Task: estimate the HSE06 ΔSCF on r²SCAN+rVV10 geometries result for an N atom (bonded to 3 C; one of 2 alike) of intact adsorbed 1,3-dimethylimidazol-2-ylidene on a-SiO2 (4.1 F/nm²) (coverage 0.69 per nm²) (remark: not checked against measurements; one small patch, and a learned potential made the glass; the surface is metastable, as it has a lower form).
Answer: core-level N 1s binding-energy shift (relative to N bonded to 3 C in gaseous IMe) 1.51 eV